First-principles data

trigonal Sc3ZrGe2C2 (space group P3m1), Ti_Sc defect (site 1 of 3), 1 in 12 | hybrid DFT (HSE06) | substitution energy -0.35 eV
cadmium germanium diphosphide chalcopyrite, Br_P defect, 1 in 16 | GAM (remark: doubtful: it includes the strain energy of another functional's geometry) | substitution energy 0.62 eV
Hf3ZrTiSe10, S_Se defect (site 2 of 10) in a sheet, 1 in 20 | optPBE-vdW (remark: doubtful: it includes the strain energy of another functional's geometry) | substitution energy -0.57 eV
Heusler FeCo2Ge (space group Fm-3m), Zr substituting for Fe, 1 in 8 | DFT (r2SCAN) (remark: doubtful: it includes the strain energy of another functional's geometry) | substitution energy -0.14 eV
tetragonal Au5Cu4Al (space group P4/mmm), Hg_Au defect (next to 2 Au and 8 Cu), 1 in 20 | PET-OMAD-S (machine-learned potential) | substitution energy 0.25 eV
trigonal CdHg5S2Te4 (space group P3m1), Se_Te defect (site 3 of 4), 1 in 12 | DFT (PBEsol) | substitution energy -0.27 eV
monoclinic BaCa2Mg9 (space group C2/m), Sn_Mg defect (site 2 of 3), 1 in 27 | hybrid DFT (HSE06) (remark: doubtful: it includes the strain energy of another functional's geometry) | substitution energy -0.81 eV
hexagonal Hf10In3Sb3 (space group P-62m), Sn_In defect, 1 in 6 | r²SCAN+SOC (remark: doubtful: it includes the strain energy of another functional's geometry) | substitution energy -0.44 eV
ScTiAl6 (space group P4/mmm), Cd substituting for Al (next to 8 Al, 2 Sc and 2 Ti), 1 in 24 | PET-OMAD-S (machine-learned potential) | substitution energy 0.39 eV
cubic YRuGa3 (space group Pm-3m), Pb_Ga defect (14-fold site), 1 in 18 | MACE-MPA-0 (machine-learned potential) | substitution energy 0.36 eV
Ga6NP2As3 (space group Pm), In substituting for Ga (site 6 of 6), 1 in 12 | r²SCAN+rVV10+SOC | substitution energy 0.71 eV
trigonal Ni7Au2 (space group P-31m), Pt_Ni defect (next to 6 Au and 6 Ni), 1 in 21 | OFR2 (remark: doubtful: it includes the strain energy of another functional's geometry) | substitution energy 0.14 eV
rhombohedral K2InBiCl6 (space group R3), Ba_K defect (site 2 of 2), 1 in 8 | PET-OMat-S (machine-learned potential) | substitution energy -1.25 eV
BaCaGeS4 (space group P21/m), Br substituting for S (site 1 of 3), 1 in 16 | hybrid DFT (HSE06) | substitution energy 0.75 eV
orthorhombic Nb2IrPdSi2 (space group Pmc21), Zn_Si defect (site 1 of 2), 1 in 8 | DFT (r2SCAN) | substitution energy 1.54 eV
delafossite copper aluminum dioxide (space group R-3m), Ge_Cu defect, 1 in 7 | DFT (r2SCAN) | substitution energy 1.28 eV